DFT results

GeCl4/Si(100) adsorption system, bare p(2×2) substrate with buckled dimers, coverage 0.85 × 10¹⁴ cm⁻², molecular state / r²SCAN+rVV10 (remark: this method missed its lab check; at best metastable, as a reacted form is lower in r2SCAN+rVV10) / adsorption energy, defined as E(adsorbate/surface) − E(surface) − E(free adsorbate): -0.46 eV
Ru(acac)2(CO)2 adsorbed on Ru(0001) precovered with 7.5 H per nm², 1.59 nm² cell, acac: acetylacetonate / optB88-vdW//rev-vdW-DF2 (remark: the same calculation in rev-vdW-DF2 missed its lab check on clean surfaces) / energy of adsorption (negative = exothermic): -2.56 eV / ΔΔE_ads vs. clean surface (positive = weaker binding): 0.20 eV
MgCp2 adsorbed on α-quartz SiO2(0001) with 9.7 geminal silanols per nm², coverage 0.70 × 10¹⁴ cm⁻², molecular state / ωB97M-V//r²SCAN+rVV10 (remark: the same calculation in r2SCAN+rVV10 missed its lab check) / adsorption energy, defined as E(adsorbate/surface) − E(surface) − E(free adsorbate): -0.55 eV
HNMe2 adsorbed on hydroxylated α-Al2O3(0001), with 15.3 bridging OH per nm², coverage 0.73 × 10¹⁴ cm⁻², molecular state / HSE06-D3//r²SCAN+rVV10 (remark: not checked against measurements) / adsorption energy, defined as E(adsorbate/surface) − E(surface) − E(free adsorbate): -0.65 eV
XeF2 on clean monoclinic HfO2(-111), coverage 0.76 × 10¹⁴ cm⁻², molecular state / ωB97M-V//r²SCAN+rVV10 (remark: not checked against measurements; at best metastable, as a reacted form is lower in r2SCAN+rVV10) / adsorption energy, defined as E(adsorbate/surface) − E(surface) − E(free adsorbate): -1.04 eV
Zr(NMe2)4 adsorbed on Mo(110), with half a layer of O in threefold hollows (2×1), coverage 0.89 per nm², intact / rev-vdW-DF2 (remark: not checked against measurements; partly dissociated, with a bond stretched by over 18%) / adsorption energy, defined as E(adsorbate/surface) − E(surface) − E(free adsorbate): -2.85 eV
AlMe2Cl adsorbed on β-Si3N4(10-10) with 4.5 NH2 and 4.5 NH per nm², coverage 0.76 × 10¹⁴ cm⁻², molecular state / rev-vdW-DF2//r²SCAN+rVV10 (remark: not checked against measurements; counts from the monomer, though the vapour can be largely dimers) / adsorption energy, defined as E(adsorbate/surface) − E(surface) − E(free adsorbate): -1.81 eV